First-principles data

| compound | case | functional | remark | stable defect charge state q from VBM to CBM of Si [e] |
|---|---|---|---|---|
| SiO2/Si(110) interface with a nearby oxygen vacancy | 0.9 Å into the amorphous SiO2 from interface 2, at a site bonded to 2 Si | HISS | one site in one model; shallow levels aren't counted | 0.00 |